Calculated properties

Task: estimate the DFT-PBEsol result for PdCo₃GeSi₃ in R3, rhombohedral (+2% biaxial strain in the (0001) plane).
Answer: computed band-gap energy 0.00 eV

Q: What does hybrid DFT (HSE06) give for a sheet of As3In2GaSe6Te3?
A: The computed band-gap energy is 0.98 eV.

Q: What does DFT (r2SCAN) give for tetragonal perovskite PbTiO₃ (+2.4% uniaxial strain along [100])?
A: The computed band-gap energy is 2.25 eV.

Q: What does DFT-PBEsol give for Ga3PAsSb in Imm2 (on the lattice of Al3PAsSb)?
A: The computed band-gap energy is 0.18 eV.